Calculated properties

r2SCAN+rVV10 gives Sc3SnTe2 (space group C2/m) a formation energy per atom of -1.16 eV/atom.

DFT-r2SCAN predicts that Y₆NiSe₅ (space group C2/m, #12) has a formation energy per atom of -1.80 eV/atom.

DFT-r2SCAN gives Zr₄In₂CO (space group P3̄m1, #164) a formation energy per atom of -1.15 eV/atom.

DFT-r2SCAN predicts that Ta4NbRu5 (space group P4/mmm) has a formation energy per atom of -0.35 eV/atom.

r2SCAN+rVV10 predicts that CsRbGeTeS₂ (space group C2/m, #12) has a formation energy per atom of -1.00 eV/atom.

DFT-r2SCAN gives LaYSi (space group P4/nmm, #129) a formation energy per atom of -0.61 eV/atom.

DFT-r2SCAN gives Li₂NpF₈ (space group I4/mmm, #139) a formation energy per atom of -3.11 eV/atom.

DFT-r2SCAN gives Ti₃NbRu₄ (space group Pmmm, #47) a formation energy per atom of -0.69 eV/atom.